With r2SCAN, we obtain for zirconium platinum nitride (Zr₄Pt₂N) (Fd3̄m, no. 227) an occupation n_4d per Zr atom of 2.9, an occupied Zr 4d band centre relative to EF of -2.73 eV, an occupation n_5d per Pt atom of 8.8, an occupied Pt 5d band centre relative to EF of -4.15 eV, an occupation n_2p per N atom of 4.1 and an occupied N 2p band centre relative to EF of -4.59 eV.